Compound  Symmetry  System  Method  Remark  Result
bare InP(110)  -  Cl atom (bonded to Si, and to In of the surface) of intact adsorbed SiMe3Cl, coverage 0.68 per nm²  PBEsol ΔSCF on r2SCAN+rVV10 geometries  its lab check passed, but had no case like this  Cl 2p3/2 core-level binding energy (CLBE, from the surface's pre-adsorption vacuum level, aligned to one measured peak) 204.83 eV
2H-phase WS₂ (P63/mmc) with 1% Cl-for-S substitution (dopant concentration 3.7×10²⁰ cm⁻³)  -  bulk layered host, neutral dopants in periodic supercell geometry, lattice held at undoped r2SCAN+rVV10 values, site sym. m, w/o SOC  TASK on r2SCAN+rVV10 geometries  not checked against measurements; another form is close in energy, and other methods may prefer it  impurity scattering potential for electrons (rms matrix element times cell volume) at q = 0.79 Å⁻¹ and 0.02 eV from the conduction band edge 54 eV Å³
gaseous GeH3(NMe2)  -  name: (dimethylamino)germane  binary-encounter-Bethe (BEB) theory on G0W0 levels//ωB97X-D3(BJ)  not checked against measurements  total electron ionization cross section at 10 eV 0.215 Å²; total electron ionization cross section at 12 eV 0.548 Å²; total electron ionization cross section at 15 eV 1.98 Å²; total electron ionization cross section at 20 eV 5.07 Å²; total electron ionization cross section at 30 eV 9.46 Å²; total electron ionization cross section at 50 eV 12.7 Å²
pristine Mo(110)  -  C atom (bonded to 3 H and C; one of 4 alike) of intact adsorbed SiH2(NEt2)2, θ = 0.65 nm⁻²  RPBE ΔSCF on r2SCAN+rVV10 geometries  not checked against measurements; at best metastable, as a reacted form is lower  core-level C 1s binding-energy shift (relative to C bonded to 3 H and C in gaseous SiH2(NEt2)2, after adding the adsorbate-free surface's work function) -0.95 eV
gaseous Ni(CH3)2  -  -  ωB97M-V//ωB97X-D3(BJ)  a ground state's spin is unsure  singlet–triplet energy difference (singlet minus triplet) 3.8 kJ/mol
reaction of Zr(OH)₃Cl with H₂O to form Zr(OH)₄ and HCl in the gas phase  -  -  transition-state theory with Eckart tunneling on r2SCAN-D4//ωB97X-D3(BJ)  the same calculation in ωB97M-V missed its lab check on rates  common logarithm of the high-pressure limiting rate coefficient in cm³ molecule⁻¹ s⁻¹ at 100 °C -15.3; common logarithm of the high-pressure limiting rate coefficient in cm³ molecule⁻¹ s⁻¹ at 200 °C -14.7; common logarithm of the high-pressure limiting rate coefficient in cm³ molecule⁻¹ s⁻¹ at 300 °C -14.4; common logarithm of the high-pressure limiting rate coefficient in cm³ molecule⁻¹ s⁻¹ at 400 °C -14.2
amorphous Ga2O3  -  O atom (bonded to 3 Ga at 1.86 to 1.90 Å) (the 4th highest in coupling of 4 such), defect-free, quenched sample 7  LAK on r2SCAN geometries  such values missed their lab check; a learned potential made the glass  ¹⁷O QCC (C_Q) 5.05 MHz
dissociation of SiHBr₂* into SiBr₂* and H* on Si-terminated hexagonal MoSi₂(10-11)  -  -  r2SCAN+rVV10//rev-vdW-DF2  not checked against measurements; the surface itself rearranges; a bond is so stretched that an adsorbate may be little more than its pieces  reaction energy E_rxn, non-interacting separate adsorbates -0.46 eV
wurtzite AlN  P63mc  Hf on Al's site next to Li on Al's site, charge 0, spin 1/2, about C1 symmetry, nucleus: Hf with 5 N at 1.97 to 2.81 Å, part of the defect, 4.45 Å from the atom with the most spin  HSE06  -  N↑ − N↓ in the atom's Voronoi cell 0.001 electrons; Nd↑ − Nd↓ in the atom's PAW sphere 0.001 electrons
amorphous Ga-Zn-O with Ga:Zn = 1:2  -  Zn atom (bonded to 4 O; 3.89 Å from the defect) at interstitial H (charge +1; as a hydroxyl; nearest metals Zn at 2.4 Å, Zn at 2.5 Å, Ga at 2.6 Å, Zn at 2.7 Å and Ga at 3.4 Å)  LAK on r2SCAN geometries  such values missed their lab check; a learned potential made the glass; includes a lasting rearrangement of the glass  nuclear quadrupole coupling constant C_Q of ⁶⁷Zn -18.6 MHz
amorphous In-Ga-Zn-O (In:Ga:Zn = 2:1:2)  -  O atom (bonded to 1 In, 1 Ga and 1 Zn; 2.90 Å from the defect) at an O vacancy holding two H (charge 0; as two H on metals; the missing O was bonded to 1 In, 1 Ga and 1 Zn; nearest metals Ga at 1.7 Å, Zn at 2.1 Å, In at 2.2 Å, Zn at 3.4 Å and Ga at 3.5 Å)  r2SCAN  such values missed their lab check; a learned potential made the glass  ¹⁷O QCC (C_Q) 4.49 MHz; EFG asymmetry parameter η 0.22
4H-SiC  -  Be_Si–Ga_Si, 4H, charge state 0, S = 1/2, hh configuration on the Si sublattice, approx. C1 symmetry  HSE06  not fully relaxed; probably depends on the cell's size  spin population summed over all Be atoms 0.03 electrons; spin population summed over all C atoms 0.95 electrons; spin population summed over all Ga atoms 0.00 electrons; spin population summed over all Si atoms 0.02 electrons